Simulation summary

Compound, Symmetry, Functional, Result
monoclinic CoNiSi2, #4, DFT-r2SCAN, "near-Fermi-level density of states (DOS, window half-width ≈ 0.4 eV) 0.344 states/eV per atom"
trigonal Pb2H2O2ClBr, #156, DFT-PBEsol, volume 18.9 Å³/atom